crystal & case & method & remark & surface stress along the cell's 5.20 Å edge (positive if tensile) [N/m] & surface stress perpendicular to the cell's 5.20 Å edge (positive if tensile) [N/m] & magnitude of the shear surface stress along the cell's 5.20 Å edge [N/m] \\
\hline
slab model of the tetragonal ZrO2 (100) surface (P42/nmc, free-standing, 8 cation layers) & indexed on a 3.6 × 3.6 × 5.2 Å cell, with 3 × (O replaced by NH) on each face per 37 Å² cell & r2SCAN+rVV10 & not checked against measurements; it may have no barrier to the lower form; only metastable & 1.03 & 6.48 & 0.10 \\